Calculations on a Si atom (bonded to 2 F, and to O of the surface) of intact adsorbed SiF2 on OH- and H-passivated Si(100)-2×1 (one of each per dimer, OH lining one side of the row and H the other) (adsorbed at a surface density of 0.85 × 10¹⁴ per cm²) with r2SCAN+rVV10 (remark: the surface is metastable, as it has a lower form; at best metastable, as a reacted form is lower) yield a minimum bond distance r_min(Si–F) of 1.65 Å, a Si-F bond length (max) of 1.66 Å, a d(Si–O_surf) of 1.92 Å and a Δz above the uppermost heavy atom of the adsorbate-free surface of 1.1 Å.